r2SCAN+D3(BJ)-ATM predicts that the (100) face of CaCdPd [Pnma] (film thickness 10.8 Å) has a computed E_gap of 0.0 eV.
HSE06 hybrid DFT predicts that a Ge atom occupying a B lattice site (site 1 of 2) in AlAs5B2Ga2 [Cm] (substituted fraction x = 1/12) has a computed E_LUMO − E_HOMO of 0.000 eV.
r2SCAN meta-GGA gives the (100) face of PdRb2SSe [Imm2] (film thickness 7.4 Å) an ionization potential of 2.8 eV.
r2SCAN+SOC gives a neutral vacant Ag site (8-fold site) in Ag2Pd2Sr7 [Imm2] (33 atoms per supercell) an electronic density of states near the Fermi level (within about 0.4 eV) of 0.600 states/eV per atom.
r2SCAN+SOC predicts that Pb substituting for Hf in Hf3Zn3N [Fd-3m] (1 in 12) has an electronic density of states near the Fermi level (within about 0.4 eV) of 0.529 states/eV per atom.
DFT-LDA gives a neutral Al interstitial in ordered Hf0.5Zr1.5AlC [P3m1] (32 atoms per supercell) an electronic density of states near the Fermi level (within about 0.4 eV) of 0.339 states/eV per atom.
DFT (PBEsol) gives a (10-10) surface slab of In2MgSc3 (film thickness ~9 Å, {211}-oriented with respect to the parent cubic axes) an electronic density of states near the Fermi level (within about 0.2 eV) of 1.097 states/eV per atom.
r2SCAN meta-GGA gives a neutral In antisite on the Ga site (next to 1 As and 3 P) in As3Ga2In4P3 [Pm] (24-atom supercell, referenced to the pure elements) an E_form of 0.0 eV.
PBEsol+DMFT gives MnS4Y2 [Fd-3m] a maximum dynamically screened moment of a d shell in the paramagnetic state of 4.745 Bohr magnetons and a largest instantaneous d-electron local moment of 4.772 Bohr magnetons.
r2SCAN meta-GGA gives Bi substituting for Sb (site 2 of 2) in CaSb [P-62m] (1 in 18) a substitution energy E_sub of 0.3 eV.
HSE06 hybrid DFT predicts that the (110) face of ordered Mg0.2Cd0.8O [I4/mmm] (film thickness 4.6 Å) has a surface energy per unit area of 0.6 J/m^2.
r2SCAN meta-GGA predicts that the (001) face of Co2Fe3Pt4 [C2/m] (film thickness 15.0 Å) has an electronic density of states near the Fermi level (within about 0.2 eV) of 0.464 states/eV per atom, a DOS spin polarization near E_F of -39.22 % and a largest local magnetic moment (spin contribution) of 3.333 Bohr magnetons.